First-principles data

[MS2] GaBiTe₂ (space group R3̄m, No. 166): formation enthalpy = -0.19 eV per atom
[DFT (r2SCAN)] InGaP₂ (space group P3m1, No. 156): calculated electronic band gap = 1.03 eV [measured: InGaP2 (phase not stated): band gap = 1.83 eV (p-type layer in tandem cell)]